Calculated properties

| crystal | symmetry | case | theory | remark | result |
|---|---|---|---|---|---|
| gas-phase protolysis MoH(CH3O)Cp2 + CH3OH → Mo(CH3O)2Cp2 + H2 | - | - | PBE0-D3(BJ)//ωB97X-D3(BJ) | the same calculation in ωB97M-V missed its lab check on activation energies | activation enthalpy at 298 K (from separated reactants, singlet path) 190.8 kJ/mol |
| reaction Si2Cl6* → 2 SiCl3* on Ni-terminated δ-Ni2Si(100) (axes b < a < c) precovered with 1.9 PF3 per nm² | - | periodic surface cell of 1.05 square nanometres | rev-vdW-DF2 | this method missed its lab check on clean surfaces' barriers; close to its periodic image, so may depend on the cell's size; only an estimate, as no saddle converged | activation barrier from the adsorbed reactant 0.56 eV; reverse activation barrier from the separately adsorbed products 2.69 eV |
| amorphous In-Zn-O with In:Zn = 1:3 | - | O atom (bonded to 1 In and 3 Zn at 1.98 to 2.12 Å), quenched structure 7, no defects | HSE06 on r2SCAN geometries | such values missed their lab check; a learned potential made the glass | quadrupole coupling C_Q of ¹⁷O 2.96 MHz |
| a rearranged form of hydroxylated tetragonal SrTiO3(001), SrO-ended, with OH that bridge two Sr and lattice OH, after replacing 1.7 OH per nm² by Br | - | 1.21 nm² cell | HSE06//r2SCAN+rVV10 | - | shift of the vacuum level from the unmodified surface (against the potential deep in the slab) 1.63 eV |
| MgO | - | Pt$_\text{Mg}$ defect, charge -1, spin 1/2, about D4h symmetry | DD-PBE0 on HSE06 geometries | - | net spin on all the Mg atoms -0.01 electrons; net spin on all the O atoms 0.24 electrons; net spin on all the Pt atoms 0.76 electrons |
| amorphous Ga$_{2}$O$_{3}$ | - | O atom (bonded to 3 Ga; 2.85 Å from the defect) at interstitial H (charge -1; as a hydroxyl; nearest metals Ga at 2.5 Å, Ga at 2.6 Å, Ga at 2.9 Å, Ga at 3.2 Å and Ga at 3.2 Å) | DFT-r2SCAN | not checked against measurements; a learned potential made the glass; it may ionize in a larger cell; metals trap two of the electrons; without the cell's charged background, about 0.2 eV higher per unit of positive charge; with the core hole its sign may differ | initial-state O 1s binding-energy shift (relative to its element's mean in the defect-free film) -0.36 eV; initial-state O 1s binding-energy shift (relative to the same atom without the defect) -0.02 eV |
| amorphous Ga-Zn-O with Ga:Zn = 1:1 | - | Ga atom (bonded to 4 O; 2.84 Å from the defect) at an O vacancy (charge 0; the missing O was bonded to 1 Ga and 2 Zn; nearest metals Ga at 1.5 Å, Zn at 1.8 Å, Zn at 2.1 Å, Ga at 2.8 Å and Ga at 3.3 Å) | LAK on r2SCAN geometries | such values missed their lab check; a learned potential made the glass | quadrupole coupling C_Q of ⁷¹Ga 23.1 MHz |
| GaAs | - | Ag$_\text{Ga}$ defect, charge -1, spin 1/2, about C1 symmetry, nucleus: As with 3 Ga at 2.40 to 2.44 Å and 1 Ag at 2.51 Å, 4.06 Å from the atom with the most spin | PBEsol on HSE06 geometries | sensitive to the k-mesh; the isotropic part lacks core polarization; in a test radical the isotropic part was over 25% off the all-electron value | isotropic ⁷⁵As hyperfine coupling a 35.3 MHz; axial ⁷⁵As hyperfine coupling b (A∥ = a + 2b) 27.1 MHz |
| hexagonal BN | - | Si$_\text{B}$ defect, at the measured lattice, charge 0, spin 1/2, about C3v symmetry, nucleus: N with 3 B at 1.45 Å, 3.08 Å from the atom with the most spin | DFT-HSE06 | - | net p spin on the atom (in its PAW sphere) 0.044 electrons |
| splitting of surface-bound Ta(CH$_{3}$)$_{3}$Cl$_{2}$ into adsorbed Ta(CH$_{2}$)(CH$_{3}$)$_{2}$Cl$_{2}$ and one hydrogen adatom on the aluminum-terminated (110) face of Al$_{3}$Ta precovered with 7.2 chlorine atoms per square nanometer | - | periodic surface cell of 1.4 square nanometres | harmonic transition-state theory on RPBE//rev-vdW-DF2 | the surface itself rearranges; the layer rearranges into a lower form than its reference; the layer has a lower arrangement that the search missed; counts from the reactant's rearranged layer; may include a further rebuilding of the surface; a lower path may have been missed; may be too fast, as any rise to the separated fragments isn't counted; the reactant is unbound in this method, so this means little | log10 of the forward rate constant in s⁻¹ (200 °C) -8.6; log10 of the forward rate constant in s⁻¹ (300 °C) -4.8; log10 of the forward rate constant in s⁻¹ (400 °C) -2.2 |
| zinc-blende ZnS(110) with 1 ML of H$_{2}$S (one per surface Zn), one-third dissociated into SH and H | - | band of the S-H stretch of weakly hydrogen-bonded SH bonded to Si and Zn (one mode per cell) at the reacting site after the step S-H* + SiMe3(NMe2) → S-SiMe3* + HNMe2, slab model with a cell area of 1.2 nm² | DFT-PBEsol | the product may have lower forms | mean length of the stretching bonds 1.375 Å |
| reaction Ru(cymene)* + O* → Ru* + cyclo[C(CH(CH3)2)CHCHC(CH3)(O)CHCH]* on Ru(10-15) | - | cymene: p-cymene | harmonic transition-state theory on optB88-vdW//rev-vdW-DF2 | the same calculation in rev-vdW-DF2 missed its lab check on barriers; an adsorbate's ring lies on the surface, and has nearly left its metal; only an estimate, as no saddle converged | log10 of the forward rate constant in s⁻¹ (200 °C, per site at unit coverages) -18.5; log10 of the forward rate constant in s⁻¹ (300 °C, per site at unit coverages) -13.1; log10 of the forward rate constant in s⁻¹ (400 °C, per site at unit coverages) -9.3 |
| gaseous SiH3(vinyl) | - | name: vinylsilane | G0W0@ωB97X-D3(BJ)//ωB97X-D3(BJ) | - | binding energy of occupied level 7 (counted from the highest, with levels of like energy grouped) 19.6 eV |
| amorphous Ga-Zn-O with Ga:Zn = 2:1 | - | O atom (bonded to 2 Ga and 1 Zn at 1.82 to 1.97 Å), quenched structure 5, no defects | DFT-r2SCAN | such values missed their lab check; a learned potential made the glass | quadrupole coupling C_Q of ¹⁷O 3.80 MHz; field-gradient asymmetry η 0.77 |
| H-decorated V_Si near the SiO$_{2}$/polar-face 4H-SiC interface | - | d = 0.7 Å into 4H-SiC, interface 1: SiO$_{2}$/Si-face 4H-SiC(0001) | HISS | one site in one model; the same calculation in HSE06 missed its lab check | transition level above valence band of 4H-SiC (-2/-3) 3.16 eV |
| amorphous 1:3:6 indium-gallium-zinc oxide | - | In atom (bonded to 5 O at 2.08 to 2.36 Å), quenched structure 6, no defects | DFT-r2SCAN | such values missed their lab check, which had only other elements; a learned potential made the glass | quadrupole coupling C_Q of ¹¹⁵In 285 MHz; field-gradient asymmetry η 0.33 |
| Ti2N | P42/mnm | interstitial P, P takes a site of N and pushes that atom out, under 1 bar each of PH3 and H2, if no compound forms | PBEsol on rescaled r2SCAN geometries | not checked against measurements; the lowest interstitial has a host atom off its site, which may take a high barrier to reach; in the undisturbed crystal it would dissolve less, bind to vacancies more strongly and perhaps move faster; beyond the dilute limit, so only a formal value | log10 of the solubility in P atoms per host atom (800 °C) -1.6 |
| Mg_i in amorphous Ni$_{50}$Zr$_{50}$ | - | relaxed from the largest voids, site-averaged | PBEsol on r2SCAN geometries | not checked against measurements; a learned potential made the glass | solution energy (against bulk Mg) 0.65 eV; solution energy at the easiest hop's saddle (against bulk Mg) 1.74 eV |
| bixbyite In$_{2}$O$_{3}$ | Ia$\bar{3}$ | (Ga$_\text{In}$–Mo$_\text{In}$) defect complex, charge +2, spin 1/2, on the In site with 6 O at a mean 2.19 Å and the In site with 6 O at a mean 2.19 Å, about C1 symmetry, nucleus: In with 6 O at 2.11 to 2.30 Å, 3.37 Å from the atom with the most spin | DFT-HSE06 | - | quadrupole coupling eQVzz/h of ¹¹⁵In 173 MHz; field-gradient asymmetry η 0.64; net spin on the atom (in its Voronoi cell) 0.010 electrons; net s spin on the atom (in its PAW sphere) 0.007 electrons; net p spin on the atom (in its PAW sphere) 0.004 electrons; net d spin on the atom (in its PAW sphere) 0.001 electrons |
| bimolecular gas-phase exchange SiHCl$_{3}$ + Ga(CH$_{3}$)$_{3}$ → SiHCl$_{2}$CH$_{3}$ + Ga(CH$_{3}$)$_{2}$Cl | - | - | CCSD(T)//ωB97X-D3(BJ) | not checked against measurements; its basis overbinds saddles with such heavy atoms, so the barrier is probably too low | activation enthalpy at 298 K (from separated reactants, singlet path) 96.0 kJ/mol |
| rhombohedral LaAlO$_{3}$ | - | Re$_\text{Al}$ defect | DFT-HSE06 | - | zero phonon line (electron capture at charge +2) 3.15 eV; relaxation energy (electron capture at charge +2) 0.99 eV; mean phonon energy (electron capture at charge +2) 91 meV; lower bound on the Huang Rhys factor (electron capture at charge +2) 10.9; classical barrier to nonradiative capture (electron capture at charge +2) 1.17 eV; emission peak if radiative (electron capture at charge +2) 2.15 eV |
| bare Mo(110) surface | - | C atom (bonded to 3 H and Hf, and to 3 Mo of the surface) of intact adsorbed Hf(MeCp)2Me(OMe), surface concentration Γ = 0.65 nm⁻² | r2SCAN+rVV10 | partly dissociated, with a bond stretched by over 18%; at best metastable, as a reacted form is lower | shortest bond length C-H 1.12 Å; longest bond length C-H 1.16 Å; bond length C-Hf 2.74 Å; shortest bond length C-Mo (to the surface) 2.33 Å; longest bond length C-Mo (to the surface) 2.46 Å; height above the adsorbate-free surface's top heavy atom 1.8 Å |
| monoclinic HfO2 | P21/c | Be on Hf's site, charge -1, spin 1/2, about C1 symmetry, nucleus: O with 3 Hf at 2.11 to 2.24 Å and 1 O at 2.19 Å, with the most spin | r2SCAN on HSE06 geometries | this charge is never the stable one; in a test radical the isotropic part was over 25% off the all-electron value | isotropic ¹⁷O hyperfine coupling a -74.3 MHz; axial ¹⁷O hyperfine coupling b (A∥ = a + 2b) -97.0 MHz |
| InGaZnO$_{4}$ (amorphous, surface OH: 6.9 nm⁻²) | - | band of the O-H stretch of OH bonded to Ga (one mode per cell) at the reacting site after the step O-MoO2Cl* + H2O → O-MoO2(OH)* + HCl (earlier: MoO2Cl2 binds at O-H and loses Cl as HCl), slab model with a cell area of 1.2 nm² | r2SCAN+rVV10 | one small patch, and a learned potential made the glass; the product may have lower forms | mean length of the stretching bonds 0.962 Å; Cartesian force constant between the bond's two atoms (along the bond) 49.7 eV/Å² |
| interstitial hydrogen near the interface of a HfO$_{2}$/SiO$_{2}$ stack on Si$_{0.75}$Ge$_{0.25}$(001) strained to the Si lattice | - | 0.0 Å into the Si0.75Ge0.25 from interface 1, the upper (001) face of Si0.75Ge0.25 against SiO2, bonded to 1 Ge + 1 Si at charge +1, bonded to 1 Si at charge -1 | DFT-HSE06 | one site in one model; this method missed its lab check | isotropic Ge-73 hyperfine coupling of the atom with the most spin (charge state 0) -112.6 MHz |
| amorphous In-Ga-Zn oxide (In:Ga:Zn = 1:2:1) | - | Zn atom (bonded to 5 O; to 6 O without the defect; 2.64 Å from the defect) at an O vacancy holding one H (charge +1; as H on metal; the missing O was bonded to 2 Ga and 1 Zn; nearest metals Ga at 1.6 Å, Zn at 2.6 Å, Ga at 2.7 Å, Ga at 2.9 Å and Ga at 3.1 Å) | HSE06 on r2SCAN geometries | such values missed their lab check; a learned potential made the glass | quadrupole coupling C_Q of ⁶⁷Zn -17.7 MHz |
| trigonal Ta$_{2}$N | P$\bar{3}$1m | Sb$_\text{N}$ defect, lowest-energy inequivalent site, rich limits bounded by the elemental phases or spontaneous vacancy formation, competing compounds not considered | optB86b-vdW on r2SCAN geometries | not checked against measurements | solution energy (Ta-rich, Sb from bulk Sb) 6.91 eV; solution energy (N-rich, Sb from bulk Sb) 10.00 eV |
| Si$_{3}$H$_{8}$* → SiH$_{3}$SiH$_{2}$SiH$_{2}$* + H* step on a RhSi(011) surface (MnP type, b < a < c) terminated by Si and precovered with 12.6 Si atoms per nm² | - | periodic surface cell of 1.58 square nanometres | harmonic transition-state theory on r2SCAN+rVV10//rev-vdW-DF2 | the same calculation in rev-vdW-DF2 missed its lab check on clean surfaces' barriers; the search may have missed a lower arrangement of the layer | log10 of the forward rate constant in s⁻¹ (200 °C) 9.6; log10 of the forward rate constant in s⁻¹ (300 °C) 9.9; log10 of the forward rate constant in s⁻¹ (400 °C) 10.2; log10 of the backward rate constant in s⁻¹ (300 °C, per site at unit coverages) 2.2; log10 of the reaction probability per collision from the gas (300 °C) -2.0 |
| a Si dangling bond (backed by three Si) near the interface of SiO2 on Si(001) (model 3) | - | 0.8 Å into the Si from interface 2, total charge 0, reaction: Si• + HCl → Si-Cl + H | HISS | one path at one site in one model; the start was held apart, and is no minimum; the released atom ends up bonded, not free; may include a change elsewhere in the stack; not checked against measurements | forward barrier 0.55 eV; reaction energy (final less initial state) -0.62 eV |
| interstitial molybdenum within the layer of free-standing single-layer 2H-WS$_{2}$ | - | - | rev-vdW-DF2 | the same atoms are lower as another defect; not checked against measurements | formation energy when neutral (from bcc Mo) 5.05 eV |
| AlFI$_{3}$* → AlI$_{3}$* + F* on D0₂₃-ZrAl$_{3}$(110), Al-terminated | - | - | rev-vdW-DF2 | DFT didn't follow the whole path | Al-F distance in the transition state (breaking bond) 1.68 Å; magnitude of the transition state's imaginary frequency (rigid slab) 81 cm-1; net Bader charge on the adsorbate in the transition state -0.97 e; zero-point correction to the forward barrier -0.02 eV |
| S-for-anion substituted P42/nmc HfO$_{2}$, 6.25% of the anion sites | - | σ = 0, Hf$_{32}$O$_{60}$S$_{4}$ supercell | DFT-PBEsol | the same calculation in r2SCAN+rVV10 missed its lab check; the tetragonal cell is distorted, and is tetragonal only on average | energy relative to the polar Pca21 phase 49.7 meV per formula unit |